First-principles data

| Compound | Symmetry | Case | Theory | Unrelaxed formation energy [eV] | Change of net moment [μB] |
|---|---|---|---|---|---|
| Zr₅Os₄Ag | No. 123 | v_Os (q = 0) center, Wyck. 2h, x/a = 0.5, y/b = 0.5, z/c = 0.1, Os-rich chemical potentials | r²SCAN | 1.86 | 0.0 |